Simulation summary

amorphous InGaZnO₄ (a-InGaZnO₄), O atom (bonded to 1 In, 1 Ga and 2 Zn; 3.08 Å from the defect) at an O vacancy (charge +2; the missing O was bonded to 2 In and 2 Zn; nearest metals Zn at 2.0 Å, In at 2.2 Å, In at 2.5 Å, Zn at 2.6 Å and Ga at 3.1 Å) by r2SCAN (remark: not checked against measurements; a learned potential made the glass; includes a lasting rearrangement of the glass; without the cell's charged background, about 0.2 eV higher per unit of positive charge; with the core hole its sign may differ) → O 1s XPS binding energy shift (initial-state approximation) referenced to the mean of all O sites in the defect-free film 1.02 eV, initial-state oxygen 1s core-electron binding energy minus that of the same atom without the defect 0.23 eV